| Formula | Method | Remark | Shortest adsorbate-surface Mo-Mo bond length [Å] | Minimum adsorbate–surface Cl–Mo distance [Å] | Minimum adsorbate–surface O–Mo distance [Å] | Longest Mo-Cl bond length in the adsorbate [Å] | Adsorbate Mo–O bond length [Å] |
|---|---|---|---|---|---|---|---|
| MoOCl4 adsorbed on Mo(110) | rev-vdW-DF2 | some starts fell apart, so it may be short-lived | 2.53 | 2.54 | 2.11 | 2.56 | 2.15 |